Calculated properties

With G0W0@ωB97X-D3(BJ)//ωB97X-D3(BJ), we obtain for gaseous SnMe3(NC4H8) (name: trimethyl(pyrrolidino)tin) (remark: not checked against measurements) a binding energy of occupied level 2 counted down from the HOMO, degenerate levels counted once of 10.2 eV, a binding energy of occupied level 3 counted down from the HOMO, degenerate levels counted once of 10.7 eV, a binding energy of occupied level 4 counted down from the HOMO, degenerate levels counted once of 11.5 eV, a binding energy of occupied level 5 counted down from the HOMO, degenerate levels counted once of 11.9 eV, a binding energy of occupied level 6 counted down from the HOMO, degenerate levels counted once of 12.7 eV and a binding energy of occupied level 7 counted down from the HOMO, degenerate levels counted once of 13.7 eV. Calculations on Cl on N's site in wurtzite AlN (space group P63mc) (net spin 0 μB at charge 0 and 1 μB at charge -1) with DFT-r2SCAN (remark: such barriers missed their lab check, and real ones can be far lower) yield an E_b,n (classical, CC diagram, q = 0 before capture) of 0.09 eV and a Marcus barrier for electron capture in charge state 0 of 0.09 eV. Calculations on an ordered monolayer of the alkyne C20H38 (R-C≡CH → RCC* + ½ H2, R = octadecyl) on clean platinum (111) surface (4.28 molecules per square nanometre, with 2 in the computational cell) with r²SCAN+rVV10 on rev-vdW-DF2 geometries (remark: not checked against measurements) yield a work function Φ of the uncoated substrate of 5.84 eV. With optB86b-vdW on r²SCAN geometries, we obtain for vacancy-assisted Au migration in RhSi (space group Pnma) (substitutional on the Si site, paired with a Si vacancy, b < a < c setting, chemical potentials limited by the elemental phases or spontaneous vacancy formation, competing compounds neglected) (remark: the same calculation in r2SCAN missed its lab check; diffusion in real samples may be far faster) a diffusion activation energy at the equilibrium vacancy concentration under Rh-rich conditions of 1.79 eV and a diffusion activation energy at the equilibrium vacancy concentration under Si-rich conditions of 3.35 eV.